Compound, Symmetry, Method, Result
NbTi3, #194, r2SCAN meta-GGA, imaginary dielectric function ε2 (interband only) at 0.5 eV 41; imaginary dielectric function ε2 (interband only) at 0.75 eV 31; imaginary dielectric function ε2 (interband only) at 1 eV 47; imaginary dielectric function ε2 (interband only) at 1.25 eV 48; imaginary dielectric function ε2 (interband only) at 1.5 eV 39; imaginary dielectric function ε2 (interband only) at 2 eV 30
Y2Ag, Pnma, r2SCAN meta-GGA, imaginary dielectric function ε2 (interband only) at 3 eV 10; imaginary dielectric function ε2 (interband only) at 5 eV 4.5